Simulation summary

- AlAsSeZn (R3m): r2SCANh formation energy -0.78 eV/atom
- In2Sb4SnZn (I-42m): r2SCAN+rVV10 formation energy -0.14 eV/atom
- CaGa2I6 (R3): r2SCAN+rVV10 formation energy -0.97 eV/atom
- half-Heusler MgPdSb (F-43m): r2SCAN formation energy -0.67 eV/atom
- Ag2P3 (C2/m): r2SCAN formation energy -0.03 eV/atom
- MoO36W11 (Pmmm): r2SCAN+U formation energy -2.13 eV/atom
- AgCuHgSnTe4 (I-4): HSE06 formation energy -0.26 eV/atom
- ordered Mg0.4Hg0.2Zn0.4Se (I-4m2): r2SCANh formation energy -1.01 eV/atom
- Be2MgSe3 (Cmc21): r2SCAN+rVV10 formation energy -1.08 eV/atom
- SrFe2As2 (strontium iron arsenide) (I4/mmm): r2SCAN formation energy -0.64 eV/atom
- EuBr2 (Fm-3m): r2SCAN formation energy -2.30 eV/atom [expt.: EuBr2 (tetragonal, P4/n): formation enthalpy = -719.6 kJ/mol, or -2.486 eV/atom (298.15 K)]
- CaPtSn (Pnma): r2SCAN formation energy -1.00 eV/atom
- Ni6O7 (P-1): r2SCAN+U formation energy -1.10 eV/atom
- HILi2O (Pnma): HSE06+D3 formation energy -1.55 eV/atom
- Zn3In2O6 (P1): HSE06 formation energy -1.55 eV/atom
- ordered Mg0.2Hg0.8Te (I-4m2): HSEsol formation energy -0.41 eV/atom